According to r²SCAN, TaPt6Ga in P4/mmm has an average volume per atom of 15.3 Å³ per atom.

At the DFT-LDA level, C4H6I2N2Zn in Cmcm (at 2 GPa) shows a calculated energy band gap of 3.45 eV.